DFT results

When Al on La's site next to Al on La's site in hexagonal La2O3 (P-3m1) (charge +1, spin 1/2, about C1 symmetry, nucleus: La with 7 O at 2.31 to 2.75 Å, 2.75 Å from the atom with the most spin) is calculated with DD-PBE0 on HSE06 geometries (remark: the isotropic part lacks core polarization), the isotropic ¹³⁹La hyperfine coupling a is -11.6 MHz and the axial ¹³⁹La hyperfine coupling b (A∥ = a + 2b) is 20.3 MHz.